DFT results

crystal, space group, case, method, remark, result, measured
(110)-oriented GaPdY2 surface, Fm-3m, 5.0 Å film, r2SCAN+D3(BJ)-ATM, -, DOS within ~0.2 eV of EF 0.937 states/eV per atom, -
(001)-oriented NaCl-type neptunium monosulfide surface, -, 13.5 Å film, PBEsol+D4, -, WF 2.94 eV, -
AlTi2, P-62m, "neutral titanium vacancy (V_Ti) (next to 6 Al and 6 Ti), 36-atom cell, Al-rich", HSE06 hybrid DFT, doubtful: it includes the strain energy of another functional's geometry, ΔEf 2.78 eV, -
Al2S3, C2/m, -, HSE12, -, theoretical band gap 2.98 eV, Al2S3 (wurtzite): band gap 4.1 eV (298 K)
Cs2Pt2NiSe4, Fmmm, -, DFT (PBEsol), -, "hole effective mass mh* harmonically averaged over directions 1.003 m_0; Hill shear modulus 8.40 GPa; isotropic Young's modulus in the Voigt–Reuss–Hill (VRH) scheme 22.25 GPa; ν (Hill average) 0.325; speed of sound (longitudinal, polycrystalline) 2.185 km s⁻¹", -
AlGaS3, Cmc2_1, -, DD-RSH-CAM, -, theoretical largest Eg near the Fermi energy 3.970 eV; theoretical HOMO-LUMO gap 3.970 eV, -
(101)-oriented Rh2KP2 surface, I4/mmm, 7.4 Å film, vdW-DF-cx, -, theoretical band gap 0.00 eV, -
double perovskite TaAlCa2O6, -, -, SevenNet-l3i5 (machine-learned potential), without LO-TO splitting, highest phonon wavenumber at q = 0 (without LO–TO splitting) 818 cm⁻¹, -
VFePt2, Pmmn, "(100) surface, 8.6 Å film", DFT (PBEsol), doubtful, mean nearest-neighbour (NN) spacing 2.547 Å; separation of the film's two opposite outermost atomic planes 6.464 Å; minimum interatomic distance 2.503 Å, -
Zr3PtN, Cmcm, -, HISS, -, DOS within ~0.2 eV of EF 0.385 states/eV per atom, -
GaCuV2, P2_1/m, -, r2SCAN+D3(BJ), -, ΔHf -0.13 eV atom⁻¹, -
pyrite-type GeN2, -, "nitrogen-site carbon (C_N), 1 in 16", HSE06 hybrid DFT, -, theoretical largest Eg near the Fermi energy 3.144 eV; theoretical HOMO-LUMO gap 0.000 eV, -
FeBaS2O8, P-3, "neutral sulfur vacancy (V_S), 36-atom cell", HSE06 hybrid DFT, doubtful, theoretical largest Eg near the Fermi energy 1.483 eV; theoretical HOMO-LUMO gap 0.749 eV; net spin magnetisation per cell 12 Bohr magnetons; largest atomic spin magnetic moment 3.492 Bohr magnetons, -
BiRhSr, P2_1/m, -, DFT (PBEsol), -, DOS within ~0.2 eV of EF 0.532 states/eV per atom, -
Al2Ga6As7Sb, Pmm2, -, HSE06 hybrid DFT, -, theoretical largest Eg near the Fermi energy 1.354 eV; theoretical HOMO-LUMO gap 1.354 eV, -
CsCl-type cobalt monosilicide, -, "cobalt-site niobium (Nb_Co), 6.25% Nb", DFT-LDA, doubtful, net spin magnetisation per cell 3.428 Bohr magnetons; largest atomic spin magnetic moment 0.554 Bohr magnetons, -